Simulation summary

## Co2ZrSi2 in I4/mmm, -1% uniaxial strain along [100]
DFT (LDA) results
density of states within about 0.2 eV of the Fermi level: 0.528 states/eV per atom

## OZr3 in R-3c, uniaxial strain ∥ [11-20]: +2.25%, transverse dimensions constant
DFT-HSE06 results
density of states within about 0.2 eV of the Fermi level: 0.269 states/eV per atom
energy relative to the unstrained cell: 6.304 meV/atom
uniaxial stress, positive in tension: 4.982 GPa

## C11b niobium disilicide, +2.25% [100]/[001] shear strain
MGGAC results
density of states within about 0.2 eV of the Fermi level: 0.279 states/eV per atom
mean Fermi velocity: 7.497 10⁵ m/s

## CrB-type YSi in Cmcm, +1.5% shear strain between [001] and [010]
DFT-PBEsol results
density of states within about 0.2 eV of the Fermi level: 0.531 states/eV per atom
mean Fermi velocity: 4.277 10⁵ m/s
energy relative to the unstrained cell: 0.781 meV/atom
shear stress: 0.770 GPa

## MoRh8Ta in Cmmm, under biaxial strain of +2% in the (001) plane, other dimensions fixed
DFT-HSE06 results
density of states within about 0.2 eV of the Fermi level: 0.686 states/eV per atom
energy relative to the unstrained cell: 20.26 meV/atom
mean in-plane stress, positive in tension: 10.91 GPa

## beta-brass (CuZn) in Pm-3m, ε_biax = -0.75% in the (111) plane
WC results
density of states within about 0.2 eV of the Fermi level: 0.242 states/eV per atom
mean Fermi velocity: 13.00 10⁵ m/s
energy relative to the unstrained cell: 1.441 meV/atom
mean in-plane stress, positive in tension: -2.157 GPa

## NiRhV2 in Cmcm, uniaxial strain ∥ [100]: +3%, transverse dimensions constant
DFT-r2SCAN results
density of states within about 0.2 eV of the Fermi level: 1.041 states/eV per atom
uniaxial stress, positive in tension: 7.992 GPa

## Al4PdSc5 in P4/mmm, using the Sc5PdGa4 cell parameters
DFT-r2SCAN results
remark: doubtful
density of states within about 0.2 eV of the Fermi level: 0.354 states/eV per atom